Simulation summary

Crystal; Symmetry; Functional; Vibrational free energy at 50 K [meV/atom]; Vibrational free energy at 100 K [meV/atom]; Vibrational free energy at 200 K [meV/atom]; Vibrational free energy at 298 K [meV/atom]; Vibrational free energy at 600 K [meV/atom]; Vibrational free energy at 1000 K [meV/atom]
magnesium nickel cobalt fluoride MgNiCoF6; P-31c, no. 163; r2SCAN+U; 55; 54; 45; 28; -64; -243